r²SCAN+U, at the ground state's structure run on Cs2H6LaNa in Fm-3m, #225 finished: predicted Ce³⁺ 5d level position below the host CBM = 0.44 eV
r²SCAN+U, at the ground state's structure run on LaGeBO5 in P31 finished: predicted Ce³⁺ 5d level position below the host CBM = 0.01 eV
PBEsol, at the ground state's structure run on rhombohedral gadolinium oxyfluoride finished: predicted Ce³⁺ 5d level position below the host CBM = 0.67 eV
r²SCAN+U, at the ground state's structure run on LaPO4 (lanthanum orthophosphate) in P21/c, #14 finished: predicted Ce³⁺ 5d level position below the host CBM = 1.09 eV